Calculated properties

1. hydrogenated amorphous silicon carbon nitride (SiCN:H) with 39 at.% H (model composition Si36N22C28H54), reaction Si-C + NH3 → Si-NH2 + H-C of one molecule with one Si-C bond, representative scissile bond of 1.9 Å, attacked Si center bearing 1 N and 3 C, departing C bearing 1 H and 3 Si, angled 104°, 110° and 121° from that bond: r2SCAN+rVV10 (remark: this method missed its lab check on reaction energies; the glass is a bond-switching model) ΔG of reaction at 25 °C, 1 bar per gas 2.24 eV, ΔG of reaction at 400 °C, 1 bar per gas 2.85 eV, ΔG of reaction at 900 °C, 1 bar per gas 3.60 eV
2. HfAl2O5 with an amorphous structure, reaction Al-O + NH3 → Al-NH2 + H-O of one molecule with one Al-O bond, for one representative 1.85 Å Al–O bond, attacked Al coordinated by 5 O, leaving O by 3 Al, at 100° and 131° to the breaking bond: r2SCAN+rVV10 (remark: this method missed its lab check on reaction energies; a learned potential made the glass; other bonds change too; the search is unsure in glasses with a metal) ΔG of reaction at 25 °C, 1 bar per gas 2.26 eV, ΔG of reaction at 400 °C, 1 bar per gas 2.95 eV, ΔG of reaction at 900 °C, 1 bar per gas 3.84 eV
3. amorphous SiOCN (hydrogen content 11 at.%, cell composition Si40O40N18C10H14), reaction Si-N + HCl → Si-Cl + H-N of one molecule with one Si-N bond, single representative bond, d(Si–N) = 1.74 Å, attacked Si bonded to 3 O + 1 N, leaving N to 1 H + 2 Si at 107° and 139° from the bond: r2SCAN+rVV10 (remark: this method missed its lab check on reaction energies; the glass is a bond-switching model; the attacked bond doesn't fully break) ΔG of reaction at 25 °C, 1 bar per gas 1.37 eV, ΔG of reaction at 400 °C, 1 bar per gas 1.96 eV, ΔG of reaction at 900 °C, 1 bar per gas 2.73 eV
4. Si2N2O with an amorphous structure, reaction Si-O + HCl → Si-Cl + H-O of one molecule with one Si-O bond, representative scissile bond of 1.63 Å, attacked Si center bearing 2 O and 2 N, departing O 2-fold coordinated by Si with a bond angle of 135°: r2SCAN+rVV10 (remark: this method missed its lab check on reaction energies; a learned potential made the glass; the molecule splits at another bond first) ΔG of reaction at 25 °C, 1 bar per gas 2.07 eV, ΔG of reaction at 400 °C, 1 bar per gas 2.66 eV, ΔG of reaction at 900 °C, 1 bar per gas 3.41 eV
5. a-SiOₓ (x = 1.75, Si40O70 model), reaction Si-O + HF → Si-F + H-O of one molecule with one Si-O bond, one bond chosen as representative, 1.62 Å long, coordination 4 O at the attacked Si and 2 Si at the leaving O, angle at that O 125°: r2SCAN+rVV10 (remark: this method missed its lab check on reaction energies; the glass is a bond-switching model; the attacked bond doesn't fully break) ΔG of reaction at 25 °C, 1 bar per gas 0.77 eV, ΔG of reaction at 400 °C, 1 bar per gas 1.34 eV, ΔG of reaction at 900 °C, 1 bar per gas 2.08 eV
6. hydrogenated amorphous silicon carbide (a-SiC:H, 42 at.% H, Si40C44H60 cell), reaction Si-CH3 + HF → Si-F + CH4 of one molecule with one Si-CH3 bond, at a representative 1.88 Å Si–C bond, with the attacked Si coordinated by 4 C, and the leaving C by 3 H and 1 Si at 106°, 108° and 120° to that bond: r2SCAN+rVV10 (remark: this method missed its lab check on reaction energies; the glass is a bond-switching model) ΔrG at 25 °C and gas partial pressures of 1 bar each, with the by-product released as a gas -1.70 eV, ΔrG at 400 °C and gas partial pressures of 1 bar each, with the by-product released as a gas -1.68 eV, ΔrG at 900 °C and gas partial pressures of 1 bar each, with the by-product released as a gas -1.63 eV
7. carbon-doped oxide (SiCOH) with one CH3 for every three Si (amorphous Si30C10O55H30 model), reaction Si-O + H2O → Si-OH + H-O of one molecule with one Si-O bond, attack on the Si of an SiO4 unit at one 1.62 Å bond chosen for a low saddle point, leaving O shared by 2 Si with a bridging angle of 122°: r2SCAN+rVV10 (remark: this method missed its lab check on reaction energies; the glass is a bond-switching model) ΔG of reaction at 25 °C, 1 bar per gas 0.23 eV, ΔG of reaction at 400 °C, 1 bar per gas 0.83 eV, ΔG of reaction at 900 °C, 1 bar per gas 1.57 eV
8. In2O3 with an amorphous structure, reaction In-O + HF → In-F + H-O of one molecule with one In-O bond, for one representative 2.14 Å In–O bond, attacked In coordinated by 6 O, leaving O by 3 In, at 100° and 118° to the breaking bond: r2SCAN+rVV10 (remark: this method missed its lab check on reaction energies; a learned potential made the glass; other bonds change too; the search is unsure in glasses with a metal; the molecule falls apart with no barrier; the attacked bond doesn't fully break) ΔG of reaction at 25 °C, 1 bar per gas 0.44 eV, ΔG of reaction at 400 °C, 1 bar per gas 1.04 eV, ΔG of reaction at 900 °C, 1 bar per gas 1.82 eV
9. amorphous SiBCN (hydrogen content 8 at.%, cell composition Si28B24N54C8H10), reaction B-N + NH3 → B-NH2 + H-N of one molecule with one B-N bond, attack on B with 1 N and 2 C neighbours at one 1.46 Å bond chosen for a low-lying transition state, the departing N having 1 B and 2 Si neighbours at 98° and 130° to the bond: r2SCAN+rVV10 (remark: this method missed its lab check on reaction energies; the glass is a bond-switching model; this glass's gap and easiest reactions may be those of defects; the attacked bond doesn't fully break) ΔG of reaction at 25 °C, 1 bar per gas -0.08 eV, ΔG of reaction at 400 °C, 1 bar per gas 0.57 eV, ΔG of reaction at 900 °C, 1 bar per gas 1.40 eV
10. SiO2 with an amorphous structure, reaction Si-O + CH3OH → Si-OCH3 + H-O of one molecule with one Si-O bond, one bond chosen as representative, 1.61 Å long, coordination 4 O at the attacked Si and 2 Si at the leaving O, angle at that O 158°: r2SCAN+rVV10 (remark: this method missed its lab check on reaction energies; a learned potential made the glass) ΔG of reaction at 25 °C, 1 bar per gas 1.04 eV, ΔG of reaction at 400 °C, 1 bar per gas 1.73 eV, ΔG of reaction at 900 °C, 1 bar per gas 2.60 eV
11. amorphous Hf2Si2O5N2, reaction Si-N + HF → Si-F + H-N of one molecule with one Si-N bond, at one 1.69 Å bond picked for a low transition state, with the attacked Si bonded to 3 O and 1 N, and the leaving N to 1 Si and 3 Hf at angles of 95°, 97° and 138° to the bond: r2SCAN+rVV10 (remark: this method missed its lab check on reaction energies; a learned potential made the glass; other bonds change too; the search is unsure in glasses with a metal; the molecule falls apart with no barrier; the attacked bond doesn't fully break) ΔG of reaction at 25 °C, 1 bar per gas -0.60 eV, ΔG of reaction at 400 °C, 1 bar per gas -0.02 eV, ΔG of reaction at 900 °C, 1 bar per gas 0.71 eV
12. hydrogenated amorphous silicon carbon nitride (SiCN:H) with 21 at.% H (model composition Si46N32C26H28), reaction Si-N + HF → Si-F + H-N of one molecule with one Si-N bond, one site chosen for a low TS energy: bond length 1.77 Å, Si under attack bound to 1 H and 3 N, departing N bound to 3 Si at 113° and 116° from the bond: r2SCAN+rVV10 (remark: this method missed its lab check on reaction energies; the glass is a bond-switching model; this glass's gap and easiest reactions may be those of defects) ΔG of reaction at 25 °C, 1 bar per gas -0.85 eV, ΔG of reaction at 400 °C, 1 bar per gas -0.26 eV, ΔG of reaction at 900 °C, 1 bar per gas 0.49 eV
13. borosilicate glass (BSG) with 4 B atoms per 15 Si atoms (Si30B8O72 cell), reaction B-O + H2O → B-OH + H-O of one molecule with one B-O bond, one representative 1.36 Å B–O bond in a 125° B–O–Si linkage, with 3 O ligands on the attacked B and 1 B and 1 Si on the leaving O: r2SCAN+rVV10 (remark: this method missed its lab check on reaction energies; the glass is a bond-switching model) ΔG of reaction at 25 °C, 1 bar per gas 0.34 eV, ΔG of reaction at 400 °C, 1 bar per gas 0.91 eV, ΔG of reaction at 900 °C, 1 bar per gas 1.61 eV
14. HfO2 with an amorphous structure, reaction Hf-O + CH3OH → Hf-OCH3 + H-O of one molecule with one Hf-O bond, at one representative 2.12 Å Hf–O bond, attacked Hf coordinated by 6 O, leaving O by 4 Hf at 89°, 102° and 137° to that bond: r2SCAN+rVV10 (remark: this method missed its lab check on reaction energies; a learned potential made the glass; other bonds change too; the search is unsure in glasses with a metal; the molecule falls apart with no barrier) ΔG of reaction at 25 °C, 1 bar per gas 4.15 eV, ΔG of reaction at 400 °C, 1 bar per gas 4.97 eV, ΔG of reaction at 900 °C, 1 bar per gas 6.05 eV
15. borophosphosilicate glass (Si28B6P4O75, B:P:Si = 3:2:14), reaction Si-O + HF → Si-F + H-O of one molecule with one Si-O bond, attack on the Si of an SiO4 unit at one 1.63 Å bond chosen for a low saddle point, leaving O shared by 2 Si with a bridging angle of 126°: r2SCAN+rVV10 (remark: this method missed its lab check on reaction energies; the glass is a bond-switching model) ΔG of reaction at 25 °C, 1 bar per gas 0.15 eV, ΔG of reaction at 400 °C, 1 bar per gas 0.70 eV, ΔG of reaction at 900 °C, 1 bar per gas 1.40 eV
16. amorphous SiO2 with one OH group per six Si atoms (Si36O75H6 model), reaction Si-OH + NH3 → Si-NH2 + H2O of one molecule with one Si-OH bond, scission of one typical 1.61 Å bond, first shell of attacked Si: 4 O, of departing O: 1 H + 1 Si, O-centered angle involving this bond 123°: r2SCAN+rVV10 (remark: this method missed its lab check on reaction energies; the glass is a bond-switching model) ΔrG at 25 °C and gas partial pressures of 1 bar each, with the by-product released as a gas 0.43 eV, ΔrG at 400 °C and gas partial pressures of 1 bar each, with the by-product released as a gas 0.37 eV, ΔrG at 900 °C and gas partial pressures of 1 bar each, with the by-product released as a gas 0.29 eV
17. amorphous Al2O3, reaction Al-O + H2 → Al-H + H-O of one molecule with one Al-O bond, at one 1.78 Å bond picked as typical, with the attacked Al bonded to 5 O, and the leaving O to 3 Al at angles of 129° and 136° to the bond: r2SCAN+rVV10 (remark: this method missed its lab check on reaction energies; a learned potential made the glass; other bonds change too; the search is unsure in glasses with a metal; the attacked bond doesn't fully break) ΔG of reaction at 25 °C, 1 bar per gas 2.37 eV, ΔG of reaction at 400 °C, 1 bar per gas 2.89 eV, ΔG of reaction at 900 °C, 1 bar per gas 3.61 eV
18. non-crystalline sp² BN, reaction B-N + HF → B-F + H-N of one molecule with one B-N bond, for one representative 1.42 Å B–N bond, attacked B coordinated by 3 N, leaving N by 3 B, at 102° and 115° to the breaking bond: r2SCAN+rVV10 (remark: this method missed its lab check on reaction energies; the glass is a bond-switching model; the molecule splits at another bond first; the attacked bond doesn't fully break) ΔG of reaction at 25 °C, 1 bar per gas -0.26 eV, ΔG of reaction at 400 °C, 1 bar per gas 0.35 eV, ΔG of reaction at 900 °C, 1 bar per gas 1.14 eV